DFT results

## Fe1 Ni1 Pt1 [P1]
PBE results
magnetic moment per atom: 1.3 Bohr magnetons per atom

## Cd1 Mn1 O7 V2 [C2]
HSE06 results
remark: not the ground state
magnetic moment per atom: 0.5 Bohr magnetons per atom

## Fe2CoPd [P4/mmm], (110) surface, 7.6 Å film
revPBE results
magnetic moment per atom: 2.0 Bohr magnetons per atom

## Cl1 Cs2 P1 Ti1 [P-6m2]
r²SCAN results
magnetic moment per atom: 0.4 Bohr magnetons per atom

## Ag1 Li1, slab cut parallel to the (110) plane, thickness ~13 Å, Ti replacing the outermost Li atoms
r²SCAN results
magnetic moment per atom: 0.4 Bohr magnetons per atom

## FeB-type manganese monoboride [Pnma], (0 0 1) facet, film thickness 4.1 Å
PBEsol results
remark: doubtful
magnetic moment per atom: 0.5 Bohr magnetons per atom

## Fe2PtNi [Pmmm]
PBEsol results
magnetic moment per atom: 1.6 Bohr magnetons per atom

## B2 Fe1 Ni1 [Amm2]
PBE results
magnetic moment per atom: 0.3 Bohr magnetons per atom